{"compound": "amorphous Sb36Ge17Te47", "method": "r²SCAN+rVV10", "remark": "a learned potential made the glass", "material density [g cm⁻³]": 5.818, "E [GPa]": 25.495, "average atomic coordination": 2.856, "bond length averaged over all bonds [Å]": 2.827, "formation energy per atom (E_form) [eV/atom]": 0.046}
{"compound": "amorphous Ge28As21S51", "method": "a learned potential", "mass density ρm [g cm⁻³]": 3.245, "atomic number density [atoms/nm³]": 37.275, "average coordination number Z": 2.751}
{"compound": "melt-quenched amorphous Sb₅₇Te₂₈Se₁₅", "method": "r²SCAN+rVV10", "remark": "a learned potential made the glass", "material density [g cm⁻³]": 5.855, "E [GPa]": 24.995, "average atomic coordination": 2.720, "bond length averaged over all bonds [Å]": 2.844, "formation energy per atom (E_form) [eV/atom]": -0.002}
{"compound": "amorphous Sb24Ge14Te62", "method": "r²SCAN+rVV10", "remark": "a learned potential made the glass", "material density [g cm⁻³]": 5.72}
{"compound": "melt-quenched amorphous Al₀.₇₅Hf₀.₂₅O₁.₃₄₉N₀.₁₈₄", "method": "r²SCAN+rVV10", "remark": "a learned potential made the glass", "material density [g cm⁻³]": 5.192, "E [GPa]": 167.120, "average coordination number of the cations": 4.910, "bond length averaged over all bonds [Å]": 1.916, "formation energy per atom (E_form) [eV/atom]": -3.101}
{"compound": "melt-quenched amorphous (In₂O₃)₀.₉₅(Ga₂O₃)₀.₀₅", "method": "r²SCAN+rVV10", "remark": "a learned potential made the glass", "material density [g cm⁻³]": 6.728, "E [GPa]": 103.378, "average coordination number of the cations": 5.500, "bond length averaged over all bonds [Å]": 2.147, "formation energy per atom (E_form) [eV/atom]": -1.776}
{"compound": "a-Mo₆₀Ni₂₁P₁₉", "method": "r²SCAN", "remark": "a learned potential made the glass", "material density [g cm⁻³]": 8.976, "average atomic coordination": 12.113, "bond length averaged over all bonds [Å]": 2.718, "formation energy per atom (E_form) [eV/atom]": -0.104}
{"compound": "melt-quenched amorphous Ge₄₀Te₆₀", "method": "r²SCAN+rVV10", "remark": "a learned potential made the glass", "material density [g cm⁻³]": 5.51}
{"compound": "melt-quenched amorphous (SnO₂)₀.₅₃₃(ZnO)₀.₃₈(In₂O₃)₀.₀₈₇", "method": "r²SCAN+rVV10", "remark": "a learned potential made the glass", "material density [g cm⁻³]": 6.307, "E [GPa]": 107.691, "average coordination number of the cations": 5.251, "bond length averaged over all bonds [Å]": 2.061, "formation energy per atom (E_form) [eV/atom]": -1.703}
{"compound": "amorphous Fe76Ta13W11", "method": "r²SCAN", "remark": "a learned potential made the glass", "material density [g cm⁻³]": 10.9}
{"compound": "melt-quenched amorphous (In₂O₃)₀.₈₅₂(WO₃)₀.₁₄₈", "method": "r²SCAN+rVV10", "remark": "a learned potential made the glass", "material density [g cm⁻³]": 7.02}
{"compound": "amorphous La54Hf46 oxide", "method": "r²SCAN+rVV10", "remark": "a learned potential made the glass", "material density [g cm⁻³]": 7.44}